First-principles data

crystal & symmetry & method & theoretical E$_{gap}$ [eV] \\
\hline
B$_{4}$CoFe$_{4}$Ni & C2/m & PBEsol+DMFT & 0.0 \\
O$_{4}$Sc$_{2}$Sr & P2$_{1}$/m & DFT (PBEsol) & 3.9 \\